DFT results

According to PW91, tin monocarbide (space group P6<sub>3</sub>mc, No. 186) has a calculated widest DOS gap near the Fermi level E<sub>F</sub> of 0.815 eV and a calculated occupied-unoccupied gap of 0.815 eV.
According to PBEsol, the point defect S<sub>N</sub> in CrMo<sub>3</sub>C<sub>2</sub>N<sub>2</sub> (space group P-3m1, No. 164) (on 1 of 8 sublattice sites) (remark: doubtful) has a density of states N(E) averaged over approximately E<sub>F</sub> ± 0.4 eV of 0.385 states/eV per atom.
In the lab, bulk ZnTe (cubic, F-43m) shows a band gap of 2.26 eV (300 K). At the HSE06@PBE level, the (10-10) facet of zinc telluride (space group P6<sub>4</sub>22, No. 181) (6.2 Å thick) shows a calculated minimum direct band gap of 2.008 eV.
At the PBEsol level, the point defect H<sub>i</sub><sup>×</sup> in niobium(II) oxide (space group Pm-3m, No. 221) (24-atom simulation cell) shows a density of states N(E) averaged over approximately E<sub>F</sub> ± 0.4 eV of 0.371 states/eV per atom.
According to RPBE, Hf<sub>2</sub>Al (space group I4/mcm, No. 140) has a density of states N(E) averaged over approximately E<sub>F</sub> ± 0.4 eV of 0.976 states/eV per atom.
At the SCAN level, the (001) facet of rock-salt rubidium bromide (space group Fm-3m, No. 225) (6.8 Å thick) (remark: doubtful: it includes the strain energy of another functional's geometry) shows a surface energy per unit area of 0.12 J/m².
Measurements on CdTe (F-43m) find an electron affinity of 4.5 eV (300 K). According to PBE, the (10-10) facet of cinnabar-type cadmium(II) telluride (17.0 Å thick) has a conduction band minimum below the vacuum level of 4.07 eV.
According to WC, the (100) surface of FeB-type TiSi (space group Pnma) (9.7 Å film) has a workfunction of 2.69 eV.
According to PBE+D3(BJ), an isolated sheet of 4H-plumbous iodide (2L) has a conduction band minimum below the vacuum level of 3.80 eV.
At the PBEsol level, Ti<sub>2</sub>PtNiGe<sub>2</sub> (space group R3m, No. 160) shows an elastic stiffness constant C<sub>13</sub> of 105.3 GPa, an elastic stiffness constant C<sub>33</sub> of 286.5 GPa, an elastic stiffness constant C<sub>44</sub> of 70.35 GPa, a Poisson's ratio (Hill) of 0.304, a longitudinal acoustic velocity (polycrystalline average) of 5.514 km/s and an isotropic aggregate V<sub>S</sub> of 2.924 km/s.
At the r²SCAN level, LiAlCo4Se8 (space group F-43m) shows a calculated widest DOS gap near the Fermi level E<sub>F</sub> of 0.731 eV and a calculated occupied-unoccupied gap of 0.731 eV.
According to PBE, a (001) film of CoSi (about 9 Å thick) has a workfunction of 4.43 eV.
Experimentally, undoped CdSe0.4Te0.6 (alloy) has a band gap of 1.32 eV (minimum of gap versus composition). At the LDA level, a neutral Se-on-Te antisite (site 2 of 3) in Cd5Se2Te3 (space group Cm) (30-atom cell) shows a calculated widest DOS gap near the Fermi level E<sub>F</sub> of 0.393 eV and a calculated occupied-unoccupied gap of 0.393 eV.
According to RPBE, the (001) facet of HfTi<sub>2</sub>N<sub>3</sub> (space group Immm, No. 71) (13.9 Å thick) (remark: doubtful: it includes the strain energy of another functional's geometry) has a surface energy per unit area of 2.50 J/m².
At the r²SCAN level, the point defect V<sub>In</sub><sup>×</sup> in delafossite copper indium oxide (28-atom simulation cell) shows a calculated widest DOS gap near the Fermi level E<sub>F</sub> of 0.913 eV and a calculated occupied-unoccupied gap of 0.000 eV.
At the RPBE level, a film, in (11-20) orientation, of tantalum(III) nitride (approximately 9 Å thick) shows a density of states N(E) averaged over approximately E<sub>F</sub> ± 0.2 eV of 0.498 states/eV per atom.
According to PBE, the (0001) surface of trigonal Te (space group P3121) (9.9 Å film) has a surface energy per unit area of 0.35 J/m².
At the rigid-ion Morse (force field) level, Ba<sub>2</sub>SrCaTi<sub>4</sub>O<sub>12</sub> (space group I4/mmm, No. 139) shows a compression modulus of 167 GPa.
According to BLYP, the (110) surface of TiFeSb (space group F-43m) (6.2 Å film) has a density of states N(E) averaged over approximately E<sub>F</sub> ± 0.2 eV of 0.808 states/eV per atom, a spin polarization around the Fermi energy of -45.81 % and a max. atomic spin moment m<sub>s</sub> of 1.714 μB.
According to SevenNet-l3i5 (machine-learned potential), MoCrAl (space group I4mm) has a Hill shear modulus of 57.96 GPa, a Hill-averaged Young's modulus of 156.2 GPa, an elastic stiffness constant C<sub>11</sub> of 211.8 GPa, an elastic stiffness constant C<sub>12</sub> of 160.1 GPa, an elastic stiffness constant C<sub>13</sub> of 131.7 GPa and an elastic stiffness constant C<sub>33</sub> of 268.3 GPa.
According to PBEsol, a film, in (010) orientation, of AuCuSn<sub>2</sub> (~11 Å thick ({0001} of the parent hexagonal lattice)) has a density of states N(E) averaged over approximately E<sub>F</sub> ± 0.2 eV of 0.536 states/eV per atom.
At the HSE06@PBE level, the (100) facet of TlGaSeTe (space group P4/mbm, No. 127) (12.7 Å thick) shows a calculated E<sub>g</sub> of 1.06 eV.
According to PBEsol, the (001) facet of rock-salt nickelous oxide (6.1 Å thick) (remark: not the ground state) has a nearest-neighbor distance averaged over all atoms of 2.008 Å, a vertical distance between the film's topmost and bottommost nuclei of 4.208 Å and a shortest interatomic contact of 1.954 Å.
According to PBEsol, the (111) surface of NiSi2 (space group Fm-3m) (9.3 Å film) has a surface energy per unit area of 1.22 J/m².
According to PBE+D3(BJ), the point defect V<sub>S</sub><sup>×</sup> (site 6 of 8) in Zr<sub>2</sub>WMoS<sub>8</sub> (space group P3m1, No. 156) (36-atom simulation cell) has an average nearest-neighbor outward relaxation at the defect site of 0.098 Å and a max. displacement of host atoms of 0.260 Å.
According to PBEsol, the (100) facet of lithium manganese(II) phosphate (space group I-4, No. 82) (7.2 Å thick) has an IP of 5.64 eV.
At the rev-vdW-DF2 level, an isolated sheet of chromium silicon tritelluride (space group R-3, No. 148) (2L) shows a conduction band minimum below the vacuum level of 4.73 eV.
At the PBEsol level, the (100) facet of InGaAlSb<sub>3</sub> (space group Imm2, No. 44) (4.4 Å thick) shows an IP of 4.86 eV.
According to PBEsol, the (010) facet of GeSiN<sub>2</sub>O (space group Cc, No. 9) (11.3 Å thick) has a surface energy per unit area of 1.91 J/m².
According to PBE, the (001) surface of Ba2MnO3 (space group C2/c) (12.7 Å film) (remark: not the ground state) has a net magnetization of 0.83 Bohr magnetons per atom.
At the PBE level, the (0001) facet of ZrTi<sub>3</sub> (space group P6<sub>3</sub>/mmc, No. 194) (7.0 Å thick) shows a density of states N(E) averaged over approximately E<sub>F</sub> ± 0.2 eV of 1.908 states/eV per atom.
According to revTPSS, the (110) surface of chalcopyrite LiInSe2 (space group I-42d) (4.2 Å film) (remark: doubtful: it includes the strain energy of another functional's geometry) has a surface energy per unit area of 0.23 J/m².